First-principles data

[Sn(C2H4NO2)2(OH)2](aq), distorted octahedral, singlet, ligand bound by 2 amine N and 2 carboxyl O; ligand, in any protonation state: glycinate by ωB97M-V/SMD//B3LYP-D4 with no outer waters => HOMO eigenvalue -10.387 eV, energy of the lowest unoccupied molecular orbital (which may be diffuse) 0.417 eV, ΔG_solv (implicit solvent) -185.4 kJ/mol, dipole magnitude 8.72 D
aqueous species Ni(C3H4N2)2(OH)(H2O)3⁺, octahedral, triplet, ligand bound by 2 ring N, protonated at ring N ×2; ligand, in any protonation state: pyrazole by ωB97M-V/SMD//B3LYP-D4 with no outer waters => HOMO eigenvalue -9.557 eV, energy of the lowest unoccupied molecular orbital (which may be diffuse) 0.598 eV, ΔG_solv (implicit solvent) -251.5 kJ/mol, μ about the COM 4.52 D